First-principles data

Q: What does DFT-PBE give for the (100) facet of TiCuAl2 [Pmn21, orthorhombic] (8.2 Å thick)?
A: The density of states within about 0.2 eV of the Fermi level is 0.728 states/eV per atom.

Task: estimate the DFT-PBE result for the (001) facet of PdTeSe [C2/m, monoclinic] (5.8 Å thick).
Answer: density of states within about 0.2 eV of the Fermi level 0.461 states/eV per atom

Q: What does DFT-PBEsol give for the (101) surface of Ba2Mg [I4/mcm] (11.2 Å film)?
A: The density of states within about 0.2 eV of the Fermi level is 1.557 states/eV per atom.

Q: What does DFT (LDA) give for CsCl-type cobalt monoaluminide?
A: The density of states within about 0.2 eV of the Fermi level is 0.435 states/eV per atom and the mean Fermi velocity is 3.257 10⁵ m/s.

Task: estimate the DFT-PBE result for the (110) facet of tetra-auricupride (AuCu) (16.0 Å thick).
Answer: density of states within about 0.2 eV of the Fermi level 0.260 states/eV per atom

Task: estimate the DFT-PBE result for the (001) facet of Ruddlesden-Popper Sr2FeO4 (12.4 Å thick) (remark: doubtful).
Answer: density of states within about 0.2 eV of the Fermi level 0.239 states/eV per atom and spin polarisation near the Fermi level -40.60 %

Task: estimate the DFT-PBEsol result for the (10-10) facet of hcp strontium [P63/mmc, hexagonal] (3.6 Å thick).
Answer: density of states within about 0.2 eV of the Fermi level 1.594 states/eV per atom

Task: estimate the DFT-PBE result for the (110) facet of Ta2GaAl [Pmmm, orthorhombic] (11.6 Å thick).
Answer: density of states within about 0.2 eV of the Fermi level 0.522 states/eV per atom

Q: What does DFT-PBE give for the (110) facet of L21 CrFe2Al (7.9 Å thick) (remark: doubtful)?
A: The density of states within about 0.2 eV of the Fermi level is 0.950 states/eV per atom, the spin polarisation near the Fermi level is -45.93 % and the largest spin moment on one atom is 1.893 μB.

Q: What does rVV10 give for a (101) thin film of CaCo2As2 (thickness: approx. 11 Å, indexing: ordered cell)?
A: The density of states within about 0.2 eV of the Fermi level is 0.677 states/eV per atom, the spin polarisation near the Fermi level is 12.70 % and the largest spin moment on one atom is 0.241 μB.

Task: estimate the PBE+D3(BJ) result for a free-standing 2D crystal of 2H-tantalum disulphide (3 layers thick).
Answer: density of states within about 0.2 eV of the Fermi level 0.748 states/eV per atom

Q: What does DFT-PBE give for the (001) facet of MoSi [P213, cubic] (7.3 Å thick)?
A: The density of states within about 0.2 eV of the Fermi level is 0.745 states/eV per atom.

Q: What does r2SCAN+rVV10 give for a (111) thin film of AuGa2 (thickness of about 14 Å, with substitution of the outermost Ga by Sb)?
A: The density of states within about 0.2 eV of the Fermi level is 0.321 states/eV per atom.

Task: estimate the DFT (LDA) result for ScZr3Si4 [Imm2].
Answer: density of states within about 0.2 eV of the Fermi level 0.452 states/eV per atom

Task: estimate the DFT (LDA) result for a (10-10) thin film of vanadium monophosphide (thickness of about 8 Å, with substitution of the outermost P by Se).
Answer: density of states within about 0.2 eV of the Fermi level 1.057 states/eV per atom and largest spin moment on one atom 0.000 μB

Task: estimate the DFT-PBEsol result for the (001) facet of metallic silver [Fm-3m, cubic] (10.3 Å thick).
Answer: density of states within about 0.2 eV of the Fermi level 0.257 states/eV per atom

Task: estimate the vdW-DF-C09 result for a (0001) thin film of cobalt metal (thickness ≈ 14 Å).
Answer: density of states within about 0.2 eV of the Fermi level 0.912 states/eV per atom, spin polarisation near the Fermi level -64.28 % and largest spin moment on one atom 1.667 μB

Task: estimate the optB88-vdW result for the (010) facet of orthorhombic platinum monosilicide (3.6 Å thick).
Answer: density of states within about 0.2 eV of the Fermi level 0.579 states/eV per atom

Task: estimate the PBE+D3(BJ) result for vulcanite (cupric telluride).
Answer: density of states within about 0.2 eV of the Fermi level 0.345 states/eV per atom and mean Fermi velocity 7.101 10⁵ m/s

Q: What does DFT-PBE give for the (101) surface of L10 MnGa [P4/mmm] (8.7 Å film)?
A: The density of states within about 0.2 eV of the Fermi level is 0.665 states/eV per atom, the spin polarisation near the Fermi level is -28.74 % and the largest spin moment on one atom is 3.010 μB.

Task: estimate the DFT-r2SCAN result for the (110) facet of TiTaGe2Si2 [F222, orthorhombic] (4.2 Å thick).
Answer: density of states within about 0.2 eV of the Fermi level 0.377 states/eV per atom

Q: What does LDA (VWN) give for a free-standing 2D crystal of HfSnS2Se2 [P2/m, monoclinic] (1 layer thick)?
A: The density of states within about 0.2 eV of the Fermi level is 0.206 states/eV per atom.

Q: What does DFT-PBE give for AuCd [P-6m2]?
A: The density of states within about 0.2 eV of the Fermi level is 0.323 states/eV per atom and the mean Fermi velocity is 11.40 10⁵ m/s.

Task: estimate the DFT-PBE result for yttrium monotelluride [P63/mmc, hexagonal].
Answer: density of states within about 0.2 eV of the Fermi level 0.742 states/eV per atom